Calculated properties

r2SCAN gives B2 RuSi ((110)-plane biaxial strain: +3%) a lowest optical phonon at the zone centre (negative if imaginary) of 134.2 cm⁻¹.